Computed values

## B_Si substitutional defect at the (131) twin boundary in C54-type TiSi$_{2}$, substituting on the most open Si site, one solute atom per 0.73 nm², with a the shortest axis and c the longest
r²SCAN results
remark: not checked against measurements; the solute relaxes over 1 Å off that site
segregation energy from a substitutional site in bulk TiSi2 (negative if bound): -0.38 eV

## B substituting for Si at the metastable form of the coincidence interface of C54 TiSi2(001) with N-terminated wurtzite AlN(000-1), 1 solute per 0.79 nm², 4:9 surface-cell coincidence, twist 0.1°, AlN strain 2.5% and 1.9%, axes set so that a < b < c
GGA-PBEsol results
remark: not checked against measurements; an idealized interface, with no sites tried inside the AlN; the clean interface may be only metastable
segregation energy from a substitutional site in bulk TiSi2 (negative if bound) (most stable site): -1.20 eV

## P substituting for Si at the coincidence interface of C54 TiSi2(001) with Ru(0001), one impurity atom per 0.79 nm², supercell of 1:3 surface unit cells, 29.9° in-plane rotation, 2% and 1.4% strain applied to ruthenium, indexed with a < b < c
RPBE results
remark: not checked against measurements; an idealized interface, with no sites tried inside the Ru
segregation energy from a substitutional site in bulk TiSi2 (negative if bound) (most stable site): -0.07 eV

## B substituting for Si at the coincidence interface of C54 TiSi2(001) with Ti-terminated TiN(111), substituting for Si 2.0 Å from the interface plane, one solute atom per 1.38 nm², matched at 7:19 surface cells, rotated by 4.2°, TiN strained by -3.1% and -3.6%, with a the shortest axis and c the longest
r²SCAN results
remark: not checked against measurements; an idealized interface, with no sites tried inside the TiN; the host has moments that may be an artifact; the interface was relaxed in a higher electronic state; the solute relaxes over 1 Å off that site
segregation energy from a substitutional site in bulk TiSi2 (negative if bound): -0.82 eV

## S substituting for Ti at the coincidence interface of C54 TiSi2(001) with Ta-terminated WC-type TaN(0001), 1 solute per 1.38 nm², 7:19 surface-cell coincidence, twist 4.2°, TaN strain -1.2% and -1.8%, axes set so that a < b < c
RPBE results
remark: not checked against measurements; an idealized interface, with no sites tried inside the TaN; the solute relaxes over 1 Å off that site
segregation energy from a substitutional site in bulk TiSi2 (negative if bound) (most stable site): -2.78 eV

## As substituting for Si at the coincidence interface of C54 TiSi2(001) with two sheets of graphene, one solute atom per 0.59 nm², matched at 1:4 surface cells, rotated by 0.1°, graphene strained by -2.8% and -3.4%, with a the shortest axis and c the longest
rev-vdW-DF2 results
remark: not checked against measurements; an idealized interface, with no sites tried inside the graphene
segregation energy from a substitutional site in bulk TiSi2 (negative if bound) (most stable site): -0.80 eV